compound & case & method & remark & isotropic ²⁷Al hyperfine coupling a [MHz] & axial ²⁷Al hyperfine coupling b (A∥ = a + 2b) [MHz] \\
\hline
wurtzite aluminum nitride & Co dopant on an Al site, charge -2, spin 1, about C1 symmetry, nucleus: Al with 4 N at 1.88 to 1.89 Å, 5.02 Å from the atom with the most spin & DD-PBE0 on HSE06 geometries & the isotropic part lacks core polarization & 2.88 & 0.36 \\
sapphire (aluminum oxide) & Mo dopant on an Al site, charge +2, spin 1/2, about C1 symmetry, nucleus: Al with 6 O at 1.83 to 2.00 Å, 3.58 Å from the atom with the most spin & DFT-HSE06 & the isotropic part lacks core polarization & 11.9 & 1.46 \\